Rb$_{2}$SrThSe$_{4}$ [P2/m] by r2SCAN+rVV10 => formation energy -1.97 eV per atom
ScPt$_{3}$Zn$_{2}$ [P4/mmm] by r²SCAN => formation energy -0.85 eV per atom
Ba2ZnGe2 [C2/m] by r²SCAN => formation energy -0.57 eV per atom
Sr2AgZn3 [Cm] by r²SCAN => formation energy -0.25 eV per atom
CaCu$_{2}$Al$_{10}$ [Fmmm] by r²SCAN => formation energy -0.14 eV per atom
LiAgZrSe3 [P21/m] by r²SCAN => formation energy -1.15 eV per atom
LaYRuCu [F-43m] by r²SCAN => formation energy -0.20 eV per atom
ScZrTi$_{2}$Sb$_{2}$ [I4mm] by r²SCAN => formation energy -0.77 eV per atom
BaAl$_{4}$O$_{7}$ [Pnma] by r²SCAN => formation energy -3.29 eV per atom
C$_{11}$H$_{11}$N$_{3}$O$_{6}$S [Cc] by r2SCAN+rVV10 => formation energy -0.32 eV per atom
FeRh$_{5}$Pd$_{2}$ [I4/mmm] by r²SCAN => formation energy -0.02 eV per atom
CrNi$_{3}$P$_{4}$ [Pm] by r²SCAN => formation energy -0.45 eV per atom
TaCrCo [Amm2] by r²SCAN => formation energy -0.03 eV per atom
RbTlPtF$_{6}$ [P312] by r²SCAN => formation energy -2.05 eV per atom
Ca$_{3}$LaRh$_{8}$ [R3m] by r²SCAN => formation energy -0.52 eV per atom
Na$_{2}$InSn$_{2}$Cl$_{7}$ [Imm2] by r2SCAN+rVV10 => formation energy -1.43 eV per atom
C20H36Sn2 [P-1] by r2SCAN+rVV10 => formation energy -0.07 eV per atom
ZrMnP [P-62m] by r²SCAN => formation energy -1.07 eV per atom
Ag$_{2}$TeSe$_{2}$ [C2/m] by r2SCAN+rVV10 => formation energy 0.00 eV per atom
Sr$_{2}$Ni$_{3}$GaGe$_{4}$ [P-4m2] by r²SCAN => formation energy -0.47 eV per atom
Ba$_{2}$CrCl$_{6}$ [P2$_{1}$/c] by r2SCAN+U+rVV10 => formation energy -2.42 eV per atom
Cs$_{2}$NaMnBr$_{6}$ [P-3m1] by r2SCAN+U+rVV10 => formation energy -1.58 eV per atom
Hf$_{3}$Nb$_{2}$Sn$_{3}$ [P6$_{3}$/mcm] by r²SCAN => formation energy -0.39 eV per atom
La$_{2}$Te$_{4}$SeS [Amm2] by r2SCAN+rVV10 => formation energy -1.46 eV per atom